| formula | system | theory | remark | stable charge with the Fermi level at the VBM of amorphous La2O3 [e] | stable charge with the Fermi level at the CBM of amorphous La2O3 [e] |
|---|---|---|---|---|---|
| missing O atom near the interface of amorphous La2O3 with amorphous HfO2 | site with 2 Hf and 2 La neighbors in amorphous HfO2, 0.5 Å away from interface 1 | HSE06 | one site in one model; shallow levels aren't counted; a lower structure may be missing | 2 | -2 |